Within r²SCAN, an O atom (bonded to 1 Ga and 3 Zn; 3.95 Å from the defect) at interstitial H (charge -1; as a hydroxyl; nearest metals Ga at 2.3 Å, Zn at 2.4 Å, Zn at 2.5 Å, Zn at 2.5 Å and In at 3.1 Å) in amorphous InGaZnO_x (In/Ga/Zn molar ratio 1/1/2) (remark: such values missed their lab check; a learned potential made the glass; it may ionize in a larger cell; metals trap two of the electrons, and in HSE06 such forms are almost never as stable as charge +1) is found to have a ¹⁷O quadrupolar coupling constant C_Q of 1.30 MHz and an asymmetry parameter of the nuclear quadrupole interaction of 0.39.
H3O⁺-mediated hydrolysis of the Si–C bond of the SiC or SiCO model cluster Si(OH)3-CH(SiH3)2 in water (3 extra explicit H2O, [etchant] = 1 M, dissociative mechanism) was studied in ωB97M-V/C-PCM//B3LYP-D4 (remark: this method missed its lab check; probably too high, as the hydronium must stay beside the bond), where its ΔG‡ at 25 °C (maximum rise in G from the reactants or any prior minimum) equals 173.9 kJ/mol and its per-bond log10 TST rate (rate in s⁻¹) for 1 M etchant at T = 25 °C equals -17.7.
Within transition-state theory on r2SCAN+rVV10 (no better than guessing on published processes), the initial uptake of tricarbonyl(trimethylenemethane)ruthenium after the inhibitor butanethiol (100 Pa; a full layer wherever it stays) on clean (111) surface of platinum in comparison with amorphous SiO2 bearing 4.1 OH per square nanometer (partial pressure of the precursor: 10 Pa) (remark: this method missed its lab check on sticking probabilities; first steps on ideal surfaces, not a film's selectivity; one patch of a glass that a learned potential made; the limits are for a further step that takes 1 s or no time; the reference surface relaxed to a lower form; the slab has a lower form; this approach missed its lab check on selectivity; uptake on Pt(111) may be too low) is found to have a lower bound on log10 of the ratio of uptake rates, Pt(111) to SiO2, at 250 °C of -31.1, a lower bound on log10 of the ratio of uptake rates, Pt(111) to SiO2, at 350 °C of -26.1, a maximum log10 ratio of uptake rates, Pt(111) over SiO2, at 250 °C (upper bound) of -29.6 and a maximum log10 ratio of uptake rates, Pt(111) over SiO2, at 350 °C (upper bound) of -22.9.
Within r2SCAN + SOC + Boltzmann transport with a constant mean free path, LaCu2Ge2 (I4/mmm) (r2SCAN structure) (remark: not checked against measurements) is found to have a transverse ordinary magnetoresistance Δρ/ρ0 (three-axis mean, B × mean free path = 100 T·nm) of 0.96 %, a transverse ordinary magnetoresistance Δρ/ρ0 (three-axis mean, B × mean free path = 1000 T·nm) of 29 %, a three-axis-averaged longitudinal orbital magnetoresistance at Bλ = 100 T·nm of 0.56 % and a three-axis-averaged longitudinal orbital magnetoresistance at Bλ = 1000 T·nm of 18 %.
a single gas-phase pair of neutral K and Se atoms (lowest-lying state found, measured from the free-atom dissociation limit) was studied in scalar-relativistic LDA (remark: not checked against measurements), where its interatomic potential energy U(r) at r = 1.1 Å equals 75.97 eV, its interatomic potential energy U(r) at r = 1.2 Å equals 49.46 eV, its interatomic potential energy U(r) at r = 1.3 Å equals 32.42 eV, its interatomic potential energy U(r) at r = 1.4 Å equals 21.52 eV, its interatomic potential energy U(r) at r = 1.5 Å equals 14.44 eV and its interatomic potential energy U(r) at r = 1.6 Å equals 9.469 eV.
An O atom (bonded to 2 In and 1 Ga; to 1 In, 1 Ga and 2 Zn without the defect; 2.12 Å from the defect) at an O vacancy holding two H (charge +2; as one H on metal and a hydroxyl; the missing O was bonded to 1 In, 1 Ga and 2 Zn; nearest metals Zn at 1.7 Å, Ga at 2.0 Å, Zn at 2.1 Å, In at 3.0 Å and Ga at 3.4 Å) in amorphous InGaZnO_x (In/Ga/Zn molar ratio 3/1/2) was studied in LAK on r2SCAN geometries (remark: such values missed their lab check; a learned potential made the glass; includes a lasting rearrangement of the glass), where its ¹⁷O quadrupolar coupling constant C_Q equals 4.90 MHz.
Hexamethyldisilazane adsorbed on methylated a-SiO2 (SiOCH model) with 2.8 Si-CH3 and 1.4 OH per nm² (1.45 nm² supercell) was studied in r2SCAN+rVV10 (remark: one patch of a glass that a learned potential made; the slab may have a lower form), where its minimum N(molecule)–H(surface) distance equals 1.75 Å and its net Bader charge of the adsorbed molecule equals 0.07 e.
Ta on Zn's site in ZnInGaO4 (R3m) (ordered model, charge +3) was studied in GGA-PBEsol (remark: its small supercell probably lowers the symmetry), where its Ta–O distance to the 3 nearest O neighbors equals 1.88 Å, its Ta–O stretching force constant for the 3 nearest O neighbors equals 22.4 eV/Å², its Ta–O distance (4th nearest O atom) equals 1.89 Å, its k_stretch(Ta–O) for the 4th nearest O equals 19.5 eV/Å², its Ta–O distance (5th nearest O atom) equals 2.29 Å and its k_stretch(Ta–O) for the 5th nearest O equals 0.4 eV/Å².
Within ωB97M-V//ωB97X-D3(BJ), dissociative electron attachment to gas-phase HfH2Cl2 yielding Cl⁻ and HfH2Cl (remark: not checked against measurements) is found to have a thermochemical reaction threshold ΔE(0 K) of 1.95 eV.
a single gas-phase pair of neutral Te and Ba atoms (lowest-lying state found, measured from the free-atom dissociation limit) was studied in scalar-relativistic PBE0 (remark: not checked against measurements), where its interatomic potential energy U(r) at r = 1.4 Å equals 78.65 eV, its interatomic potential energy U(r) at r = 1.5 Å equals 55.67 eV, its interatomic potential energy U(r) at r = 1.6 Å equals 39.19 eV, its interatomic potential energy U(r) at r = 1.8 Å equals 18.84 eV, its interatomic potential energy U(r) at r = 2 Å equals 7.778 eV and its interatomic potential energy U(r) at r = 2.2 Å equals 1.574 eV.
diffusion of the Co self-interstitial along the coincidence interface of B20 CoSi(001) with Ru(0001) (matched at 5:15 surface cells, rotated by 11.6°, Ru strained by 2.5% and -1.4%) was studied in GGA-PBEsol (remark: the same calculation in r2SCAN missed its lab check; an idealized interface; the defect's lowest form includes an antisite, and might come apart; not relaxed in its magnetic state; the interface was relaxed in a higher electronic state), where its E_seg relative to the same defect in bulk CoSi (negative = bound) equals -2.81 eV.
Within r2SCAN+rVV10//rev-vdW-DF2, adsorbed MoO2Cl on tetragonal MoSi2(112) (Si termination, 12.1 O/nm² preadsorbed) (surface cell area 1.24 nm²) (remark: the same calculation in rev-vdW-DF2 missed its lab check on clean surfaces; the surface itself rearranges; the layer rearranges into a higher form than its reference, and a lower one may exist; the layer has a lower arrangement that the search missed; may include a further rebuilding of the surface) is found to have an energy of adsorption (negative = exothermic) of -2.76 eV and a change in adsorbate binding energy from the clean surface (positive = weakened, negative = strengthened) of 2.42 eV.
An In atom (with a share of the trapped electrons; neighbours O at 2.13, 2.23, 2.32 and 2.64 Å; nearest metal In at 2.88 Å; 2.04 Å from the defect) at an O vacancy holding one H (charge -1; as H on metal; the missing O was bonded to 4 In; nearest metals In at 2.0 Å, In at 2.1 Å, In at 2.2 Å, In at 2.8 Å and Ga at 3.3 Å) in amorphous In-Ga oxide (In:Ga = 1:2) was studied in LAK on r2SCAN geometries (remark: such values missed their lab check, which had only other elements; a learned potential made the glass; metals trap two of the electrons, and in HSE06 such forms are almost never as stable as charge +1; the sign means little, as η is near 1), where its C_Q(¹¹⁵In) equals 270 MHz and its asymmetry parameter of the nuclear quadrupole interaction equals 0.85.
The Si(Al) defect in Al3N4Y (Cm, No. 8) (chemically ordered alloy, 2a site, 4 N neighbors, mean bond length 1.96 Å) was studied in r2SCAN with HSE06 band edges (remark: a charge may not be stable; a further charge may be stable; this method missed its lab check), where its highest stable charge state equals 1 e and its lowest stable charge state equals -1 e.
the reaction BHF* → BH* + F* on Ir(111) was studied in harmonic transition-state theory on optB88-vdW//rev-vdW-DF2 (remark: the same calculation in rev-vdW-DF2 missed its lab check on barriers; only an estimate, as no saddle converged), where its 200 °C forward rate constant, log10(k/s⁻¹) equals 2.2, its 300 °C forward rate constant, log10(k/s⁻¹) equals 3.9, its 400 °C forward rate constant, log10(k/s⁻¹) equals 5.1 and its log10 of the reverse rate coefficient in s⁻¹ per surface site at 300 °C, for unit coverages of the reacting species equals 9.3.
gaseous BeBr2 (name: beryllium dibromide) was studied in PBE0-D3(BJ)//ωB97X-D3(BJ) (remark: not checked against measurements), where its vertical ionisation energy (VIE) equals 10.78 eV, its first adiabatic ionization energy equals 10.81 eV, its adiabatic EA equals 0.58 eV and its anion vertical detachment energy equals 1.61 eV.
adsorbed CH on Al3Sc(111) (mixed Al/Sc termination, Al precoverage 13.8 nm⁻²) (surface cell area 1.16 nm²) was studied in rev-vdW-DF2, where its shortest C–Al bond length between adsorbate and surface equals 2.00 Å, its shortest C–Sc bond length between adsorbate and surface equals 2.73 Å and its intramolecular C–H bond length of the adsorbed species equals 1.11 Å.
A Ga atom (bonded to 4 O; 2.87 Å from the defect) at interstitial H (charge -1; as H on metal; nearest metals Zn at 1.8 Å, In at 1.9 Å, Ga at 2.9 Å, Zn at 3.1 Å and In at 3.1 Å) in amorphous InGaZnO_x (In/Ga/Zn molar ratio 3/2/1) was studied in HSE06 on r2SCAN geometries (remark: such values missed their lab check; a learned potential made the glass; usually not the lowest form at this charge), where its ⁷¹Ga QCC (C_Q) equals 29.4 MHz.
The ligand transfer F* + TiCl4 → Cl* + TiFCl3, which hands Cl to a top Zn atom (originally bonded to 4 F and 1 O) on fluorinated w-ZnO(10-10) (11.9 F/nm²) (1.34 nm² surface cell) was studied in HSE06-D3(BJ)//r2SCAN+rVV10 (remark: r2SCAN+rVV10 missed its lab check on barriers; a higher saddle may lie on the way; a ligand has nearly transferred in the adsorbed state; a lower path may exist; includes a rearrangement after desorption; the barrier may be largely the molecule's release from another site; the saddle covers only part of the step; the surface is metastable, as it has a lower form), where its max_(i<j) (Ej − Ei) along the reaction path, including desorption equals 0.92 eV.
hydrolytic cleavage of the silicon–oxygen bond of the SiO2 model compound Si(OSiH3)2(OH)-OSiH3 by H2O in an aqueous medium (microsolvated by 3 additional waters, in pure water, associative channel) was studied in PBE0-D3(BJ)/SMD//B3LYP-D4 (remark: this method missed its lab check), where its Gibbs free energy change from the separated reactants to the product complex at 25 °C equals 21.1 kJ/mol.
the Σ53 (6-41)[11-2] symmetric tilt grain boundary in bcc Ta was studied in PBEsol + SOC + Landauer transport (remark: the same calculation in r2SCAN missed its lab check; may depend on the cell's size), where its Sharvin-corrected specific resistance equals 1.05 fΩ m², its mean electron reflectance equals 65.0 % and its Landauer conductance per unit area equals 0.6176 ×10¹⁵ S/m².
rutile TiO2 with 2 Al for Ti and 1 O vacancy in 16 formula units (lowest arrangement found, (110) film at 0% biaxial strain, space group Cm, the ideal rutile cell's axes a ≤ b) was studied in GGA-PBEsol (remark: not checked against measurements; functionals disagree on whether it's polar; for one orientation of the dopants; undoped rutile TiO2 comes out much too soft; includes local shifts around the defects), where its average Ti polar off-centering along a equals 0.036 Å, its mean Ti polar displacement ⟨ub⟩ equals 0.036 Å and its average polar shift of Ti in the c direction equals 0.035 Å.
Within r²SCAN, the Σ5 (210)[001] symmetric tilt grain boundary in rock-salt ZrN is found to have a minimum N-N distance of 3.14 Å, a shortest N-Zr contact of 2.14 Å and a minimum Zr-Zr distance of 3.14 Å.
As-site P at the (111) ISF in AsIn (F-43m, No. 216) (charge state 0, relative to its bulk site) was studied in r2SCAN (VASP) (remark: not checked against measurements), where its segregation energy E_seg (negative if favourable) in locally hexagonal stacking, 0.4 Å from the fault centre on the anion-face side equals 0.000 eV, its relative energy of the site with local hexagonal stacking 3.1 Å from the fault midplane on the cation-face side equals 0.001 eV, its site energy at 4.0 Å from the fault center toward the anion face (cubic stacking) equals -0.001 eV and its site energy at 11.1 Å from the fault center toward the anion face (cubic stacking) equals 0.000 eV.
O vacancy in the vicinity of the a-InGaZnO4/a-SiO2 interface (model no. 2) (2-coordinated site (all Si) in amorphous SiO2, 5.7 Å away from interface 2) was studied in HSE (remark: one site in one model), where its net spin moment of the cell at charge +2 equals 0.00 μ_B and its d_min(Si–Si) across the vacancy, q = +2 equals 4.28 Å.
Within rev-vdW-DF2, the reaction (EtCp)* → cyclo[C(CHCH3)CHCHCHCH]* + H* on Si-terminated CoSi2(111) (remark: the barrier may be too low, as DFT didn't follow the whole path) is found to have a carbon-hydrogen distance in the activated complex (bond being broken) of 1.79 Å, a ν‡ (magnitude of the imaginary frequency, fixed slab) of 312 1/cm, a q_Bader(ads) at the TS of -1.43 e and a zero-point vibrational energy correction to the forward reaction barrier of -0.18 eV.
Within r2SCAN on r2SCAN+rVV10 geometries, a surface Ni atom (bonded to 6 Si; 2.0 Å below the surface's top heavy atom; one of 4 alike) of bare, unpassivated NiSi(010) (space group No. 62, Pnma setting, b shortest) (remark: the thin slab distorts; the surface is metastable, as it has a lower form) is found to have a ground-state QTAIM charge of Ni of -0.71 e and a Bader atomic charge q(Ni) in the core-hole final state, hole charge counted of -0.23 e.
the elementary step CH3CHCHC* → CH2CHCHC* + H* on the Si-terminated (210) surface of TiSi (cell with b < c < a) was studied in r2SCAN+rVV10//rev-vdW-DF2 (remark: not checked against measurements), where its ΔE_rxn (species adsorbed separately) equals 0.46 eV.
Within rev-vdW-DF2, the surface reaction Si3H8* + Cl* → SiH3SiH2SiH2* + HCl* on the Si-terminated NiSi2(111) surface (remark: this method missed its lab check) is found to have an E_act vs. separately adsorbed reactants of 1.45 eV.
the GaAs(110)-supported Al_3 cluster (bare support) (without surface reaction) was studied in r2SCAN+rVV10 (remark: this method missed its lab check; may include a change of the surface itself; an atom lies within the surface; the flat form isn't level), where its energy of the heaped or upright form less the flat-lying form equals 0.77 eV.
atomic N adsorbed on amorphous Si3N4 with 4.3 NH2 and 4.3 NH per nm² (coverage of 0.86 × 10¹⁴ cm⁻²) was studied in r2SCAN+rVV10 (remark: one small patch, and a learned potential made the glass; the surface is metastable, as it has a lower form; a bond of the surface opens), where its deformation energy of the surface equals 2.72 eV, its E_int between the deformed adsorbate and surface equals -5.73 eV, its change in nonlocal dispersion energy on adsorption equals -0.07 eV, its change in vibrational zero-point energy (ZPE) due to adsorption equals 0.11 eV and its highest harmonic ν̃ of the adsorbate equals 1285 1/cm.
Within r²SCAN, polar orthorhombic (Pca21) HfO2 with Cd on 3.12% of the cation sites and compensating vacancies on 1.56% of the O sites (stress-free, one quasi-random Hf31CdO63 cell) (remark: not checked against measurements) is found to have a lattice parameter a of 5.248 Å, a b-axis lattice constant of 5.031 Å and a c lattice parameter of 5.078 Å.